Computed values

[HSE] M'-GdTaO4, -1% biaxial strain in the (001) plane: wavenumber of the lowest-lying optical phonon at the Brillouin zone centre (negative if imaginary) = 109.4 cm^-1
[r²SCAN] YZnNiPb2 in No. 119: wavenumber of the lowest-lying optical phonon at the Brillouin zone centre (negative if imaginary) = -63.84 cm^-1
[r²SCAN] Ga2Al3P4As in Imm2, +2.4% biaxial strain in the (010) plane, other dimensions held: static relative permittivity = 10.9
[WC] ZrTiCu in P4/nmm: mean density of states in a window of roughly ±0.2 eV centred on E_F = 0.706 states/eV per atom
[GGA-PBEsol] beta-Li3N (remark: without LO-TO splitting): highest-frequency Γ mode without LO–TO splitting = 617 cm^-1
[HSE] Hg4ZnS5 in I-4m2, +1% uniaxial strain along [100]: cell volume per atom = 24.7 Å^3/atom
[TM] ZrNbC2 in R3m: mean density of states in a window of roughly ±0.2 eV centred on E_F = 0.534 states/eV per atom, ⟨v_F⟩ = 2.873 10⁵ m/s
[CAM-B3LYP] Li3TaS4 in No. 215: calculated E_g = 7.03 eV
[HSE] InAu2Sb in No. 6 (remark: doubtful: it relaxed to a cell whose proportions differ from the given one's by over 8%): wavenumber of the lowest-lying optical phonon at the Brillouin zone centre (negative if imaginary) = 41.71 cm^-1
[LDA] Ba3Sr3S2Se4 in No. 5: formation energy per atom = -2.15 eV atom⁻¹
[LDA] CdGePAs in No. 24: formation energy per atom = -0.06 eV atom⁻¹
[RPA@r2SCAN] TaMoRhPt in No. 47: formation energy per atom = -0.50 eV atom⁻¹
[LDA] Rb2TlI3 in No. 71: bulk modulus B_0 = 17 GPa
[PET-OMat-S (machine-learned potential)] MgZrIrIn in No. 216, +3% biaxial strain in the (001) plane, other dimensions held: wavenumber of the lowest-lying optical phonon at the Brillouin zone centre (negative if imaginary) = 103.8 cm^-1
[r²SCAN] MgZnAl in No. 63: electron-phonon coupling constant λ = 0.540, electronic MFP λ_e (T = 300 K) = 10.88 nm
[HSE] GaAlB2As4 in No. 6: calculated E_g = 1.05 eV
[r²SCAN] TaNb3N4O4 in No. 1: static relative permittivity = 28.7
[GGA-PBEsol] Rb2PdF6 in No. 164, at 5 GPa: static relative permittivity = 5.1
[rSCAN] ZrWFe2 in No. 123: mean density of states in a window of roughly ±0.2 eV centred on E_F = 0.798 states/eV per atom, ⟨v_F⟩ = 3.039 10⁵ m/s, spin polarisation of the electronic states near the Fermi level = 25.36 %, maximum local spin moment = 1.769 μ_B
[LDA] KCaIrH6 in No. 216: cell volume per atom = 11.1 Å^3/atom
[HLE16] CdSnSeO6 in No. 149 (remark: doubtful): hole effective mass (harmonic mean over directions) = 5.962 m_0
[r²SCAN] La2GaCoO6 in No. 148, on the lattice of La2InGaO6 (remark: without LO-TO splitting): highest-frequency Γ mode without LO–TO splitting = 593 cm^-1
[GFN1-xTB (tight binding)] Sn7Si3 in No. 160 (remark: without LO-TO splitting): highest-frequency Γ mode without LO–TO splitting = 474 cm^-1
[LDA] SrGa4O7 in C2/c, +1.5% uniaxial strain along [010], other dimensions held: calculated min. direct gap = 2.413 eV
[GGA-PBEsol] alpha-CaF2, started as Immm: bulk modulus B_0 = 87 GPa; vs observed: bulk modulus 86 GPa (fluorite, equation of state)
[PET-OMAD-S (machine-learned potential)] InGaAlBSb4 in No. 82 (remark: without LO-TO splitting): highest-frequency Γ mode without LO–TO splitting = 492 cm^-1
[GGA-PBEsol] KAuSe2 in No. 127 (remark: doubtful): mean high-frequency relative permittivity = 8.236, static refractive index n(0) averaged over directions = 2.870
[r²SCAN] XA-type Fe2CoSi, -0.75% biaxial strain in the (001) plane: cell volume per atom = 10.7 Å^3/atom
[PET-OMat-S+D3(BJ) (machine-learned potential)] β-BeO: lattice thermal conductivity at room temperature, averaged over x, y and z = 216.0 W/mK, lattice contribution to the thermal conductivity normal to the c axis at room temperature = 168.0 W/mK, lattice contribution to the c-axis thermal conductivity at room temperature = 311.9 W/mK, lattice thermal conductivity (κ_xx + κ_yy + κ_zz)/3 at room temperature with one isotope per element = 218.1 W/mK; vs observed: BeO (P63mc): thermal conductivity 209 W/(m K) (311 K); BeO (bromellite, P63mc): thermal conductivity 370 W/(m K) (in the basal plane)
[HSE] MgZnTl2F6 in Fm-3m: cell volume per atom = 14.1 Å^3/atom
[TPSS] AgMnO2 in No. 12, +1% biaxial strain in the (100) plane (remark: not the ground state): net magnetization = 1.00 μB/atom
[HSE] MgAgGaTe3 in No. 8 (remark: without LO-TO splitting): highest-frequency Γ mode without LO–TO splitting = 262 cm^-1